Computed values

Ca2CrN3 (space group P-1), p-type conduction | r2SCAN + spin-orbit coupling (remark: The undoped crystal's own electrons and holes change the coefficient by 10 μV/K or more up to 10¹⁹ per cm³ at 900 K, and the second set's often at heavier doping and lower temperature too. Those values, of which some even have their sign reversed, hang on the gap, and on giving electrons and holes the same relaxation time. r2SCAN usually makes a gap too narrow. HSE06 gives these bands a gap of 2.04 eV) | Seebeck coefficient at 600 K (doping 1e+18 per cm³) 761 μV/K | Seebeck coefficient at 600 K (doping 1e+19 per cm³) 568 μV/K | Seebeck coefficient at 600 K (doping 1e+20 per cm³) 370 μV/K | Seebeck coefficient at 600 K (doping 1e+21 per cm³) 174 μV/K
MgPt5As (space group P4/mmm) | DFT-r2SCAN | vibrational free energy (50 K) 26 meV/atom | vibrational free energy (100 K) 21 meV/atom | vibrational free energy (200 K) -1 meV/atom | vibrational free energy (298 K) -35 meV/atom | vibrational free energy (600 K) -182 meV/atom | vibrational free energy (1000 K) -436 meV/atom